Calculated properties

DFT-r2SCAN predicts that GeMoCSn (Pmm2) (remark: doubtful: it includes the strain energy of another functional's geometry) has a ΔE$_f$ of 0.65 eV/atom.
rev-vdW-DF2 gives NbW$_3$S$_7$Se (P3m1) a ΔE$_f$ of -0.97 eV/atom.